- BaRu$_{3}$O$_{12}$ (R3c): DFT (r2SCAN) site moments (Ru) 0.25 μB